First-principles data

Within r2SCAN+rVV10, SrCa2Br6 in #61 is found to have a magnetic moment of 0.00 μ_B/atom.
ordered W0.5Mo0.5O3 in #26 was studied in r2SCAN+rVV10, where its magnetic moment equals 0.00 μ_B/atom.
AgGaCl4 in #2 was studied in rev-vdW-DF2, where its magnetic moment equals 0.00 μ_B/atom.
FeCoPt2 in I4/mmm was studied in r2SCAN+rVV10, where its magnetic moment equals 1.49 μ_B/atom.
Within DFT-r2SCAN, NiMnO(SO4) in #74 is found to have a magnetic moment of 0.00 μ_B/atom.
Li2CoInO4 in #12 was studied in DFT-r2SCAN, where its magnetic moment equals 0.00 μ_B/atom.
Within r2SCAN+U, K2MnVBr6 in #14 is found to have a magnetic moment of 0.80 μ_B/atom.
Within DFT-r2SCAN, LiCaSbO4 in #13 is found to have a magnetic moment of 0.00 μ_B/atom.
MgCuAs in #59 was studied in DFT-r2SCAN, where its magnetic moment equals 0.00 μ_B/atom.
Within DFT-r2SCAN, Li3La3Sb4 in #220 is found to have a magnetic moment of 0.00 μ_B/atom.
Within r2SCAN+U, YNiMn2O6 in #71 is found to have a magnetic moment of 0.60 μ_B/atom.
Within DFT-r2SCAN, CaUN2 in #166 (remark: the magnetic order is undecided) is found to have a magnetic moment of 0.49 μ_B/atom.
Within DFT-PBE, Cu3Au-type Sc3In is found to have a magnetic moment of 0.39 μ_B/atom. Experiment gives Sc3In (P63/mmc) a saturation moment per atom of 0.03 μB.
PuSeI in #59 was studied in r2SCAN+rVV10 (remark: the magnetic order is undecided), where its magnetic moment equals 1.67 μ_B/atom.
KLuP2S6 in #43 was studied in DFT-r2SCAN, where its magnetic moment equals 0.00 μ_B/atom.
Within r2SCAN+U, FeRhF6 in #148 is found to have a magnetic moment of 0.62 μ_B/atom.
Ta2Be3Ga in #194 was studied in DFT-r2SCAN, where its magnetic moment equals 0.00 μ_B/atom.
Within DFT-PBE, TiNb2Sn in #40 is found to have a magnetic moment of 0.00 μ_B/atom.
BAsH2 in P213 was studied in DFT-r2SCAN, where its magnetic moment equals 0.00 μ_B/atom.
Within DFT-r2SCAN, LuNpN2 in #129 (remark: the magnetic order is undecided) is found to have a magnetic moment of 0.00 μ_B/atom.
ScOsB2 in #62 was studied in DFT-r2SCAN, where its magnetic moment equals 0.00 μ_B/atom.
Cr2PN3 in #36 was studied in DFT-r2SCAN, where its magnetic moment equals 0.00 μ_B/atom.
Within r2SCAN+rVV10, RbPbSbF6 in #44 is found to have a magnetic moment of 0.00 μ_B/atom.
MoF3 in #193 was studied in r2SCAN+U, where its magnetic moment equals 0.00 μ_B/atom.
Within HSE06+D3, NaNbSe2 in #194 is found to have a magnetic moment of 0.00 μ_B/atom.
Within r2SCANh, Ca2GeSiN4 in #82 is found to have a magnetic moment of 0.00 μ_B/atom.
PrRe4Si2 in #65 was studied in DFT-PBE (remark: 4f moments left out), where its magnetic moment equals 0.00 μ_B/atom.
Within r2SCAN+rVV10, Zr2Te4O11Cl2 in #2 is found to have a magnetic moment of 0.00 μ_B/atom.
Sn2SeBr2 in #166 was studied in r2SCAN+rVV10, where its magnetic moment equals 0.00 μ_B/atom.
Within HSE06+D3, Pb2PdCl6 in P21/c is found to have a magnetic moment of 0.00 μ_B/atom.
Within DFT-r2SCAN, YCu3Al4O12 in #206 (remark: the magnetic order is undecided) is found to have a magnetic moment of 0.30 μ_B/atom.
CoMnSi2N4 in P2221 was studied in DFT-r2SCAN, where its magnetic moment equals 0.00 μ_B/atom.